a Si dangling bond (backed by three C) with added NH2 near the interface of Al2O3 on 4H-SiC(0001), 0.9 Å into the 4H-SiC from interface 1, the Si face, (0001), of 4H-SiC against Al2O3; HISS (remark: one site in one model; shallow levels aren't counted; a lower structure may be missing; the passivant also bonds to other atoms; its depth differs with its charge); energetically favored charge state across the whole 4H-SiC bandgap: 0.00 e
C on Si's site near the interface of nitrided SiO2 on the polar faces of 4H-SiC, 4H-SiC (0001) Si-face/SiO2 after nitridation, interface 1, 5.8 Å into the 4H-SiC; TASK (remark: one site in one model; shallow levels aren't counted); energetically favored charge state across the whole 4H-SiC bandgap: 0.00 e